Calculations on a (0001) film of HfSi2 (about 11 Å thick, with V for the outermost Hf) with HSE06 (remark: doubtful) yield a vacuum work function of 3.90 eV.
With HSE06, we obtain for AlB₄Mg(112̄0) surface (space group P6/mmm, no. 191) (9.1 Å thick film) (remark: doubtful: it includes the strain energy of another functional's geometry) a surface formation energy of 2.77 J m⁻².
Calculations on a V(Pd)⁰ center in GePdPt₂ (space group Fmmm, no. 69) (cell size N_atoms = 32) with r²SCAN yield a density of electronic states g(E) within roughly 0.4 eV on either side of the Fermi level of 0.365 states/eV per atom.
With r²SCAN, we obtain for a V(N)⁰ center (site 2 of 3) in Al₄Ga₂N₃P₃ (space group Cm, no. 8) (24-atom cell, chemical potentials of the pure elements) a defect formation energy of 3.78 eV.
Calculations on a Ta(Np) center (next to 4 O and 2 S) in Np₄O₃S (space group Pm3̄m, no. 221) (doped with 12.5% tantalum) with PBEsol (remark: doubtful) yield a density of electronic states g(E) within roughly 0.4 eV on either side of the Fermi level of 1.942 states/eV per atom and a spin polarisation of the electronic states near the Fermi level of 72.68 %.
Calculations on CrGa₂Ir(110) surface (space group Fm3̄m, no. 225) (4.3 Å thick film) with r²SCAN yield a density of electronic states g(E) within roughly 0.2 eV on either side of the Fermi level of 0.597 states/eV per atom, a spin polarisation of the electronic states near the Fermi level of 10.63 % and a maximum local spin moment of 3.771 μ_B.
With PBEsol, we obtain for a neutral As-on-Ga antisite (site 1 of 3) in InGa3Al4As8 (space group Pm) (32-atom cell, from the pure elements) a defect formation energy of 1.75 eV.
Calculations on Au₂EuGe₂SrZn₄ (space group Amm2, no. 38) with r²SCAN yield a formation energy from the elements of -0.55 eV per atom.
With r²SCAN, we obtain for a N(O) center in Cs₄O₄Pt (space group I4/m, no. 87) (site fraction 1/16) a density of electronic states g(E) within roughly 0.4 eV on either side of the Fermi level of 0.686 states/eV per atom.
With r2SCAN-L, we obtain for an Al(Ni)⁰ center (site 1 of 2) in Al₅Co₂Ni₂Pt (space group P4mm, no. 99) (cell size N_atoms = 40) a density of electronic states g(E) within roughly 0.4 eV on either side of the Fermi level of 0.451 states/eV per atom.
Calculations on Mo4WAl (space group C2/m) with r²SCAN yield a density of electronic states g(E) within roughly 0.4 eV on either side of the Fermi level of 0.543 states/eV per atom.
With r²SCAN, we obtain for a V(O)⁰ center (4-fold site) in perovskite calcium ferrate(IV) (space group Pnma, no. 62) (cell size N_atoms = 40) a mean outward relaxation of the nearest neighbours around the defect of 0.112 Å and a maximum host-atom displacement of 0.149 Å.
With PBEsol, we obtain for Co₆Pd(100) surface (space group I4/mmm, no. 139) (3.8 Å thick film) a surface formation energy of 2.65 J m⁻².
Calculations on the (110) surface of Ga2GeS (space group I-42d) (7.9 Å film) with PBEsol+D3 yield a calculated bandgap of 0.99 eV.
With rev-vdW-DF2, we obtain for Pd₅Sn(100) surface (space group Cmmm, no. 65) (8.0 Å thick film) (remark: doubtful: it includes the strain energy of another functional's geometry) a surface formation energy of 1.57 J m⁻².
With HSE06, we obtain for Hf5ZrC2P2 (space group Amm2) a calculated bandgap of 0.00 eV.